Computed values

Calculations on CaGa2SSe3 (P1) with PET-OMat-S+D3(BJ) (machine-learned potential) yield a lowest optical phonon at the zone centre (negative if imaginary) of 76.23 cm⁻¹.
Calculations on PdSi (Pm-3m) with PET-OMat-S (machine-learned potential) yield a shear modulus (Hill average) of 16.83 GPa, a Young's modulus (Hill average) of 48.85 GPa, an energy relative to the Pnma structure of 243.8 meV/atom, a Poisson's ratio (Hill average) of 0.451, a longitudinal speed of sound in a polycrystal of 4.908 km/s and a transverse speed of sound in a polycrystal of 1.467 km/s.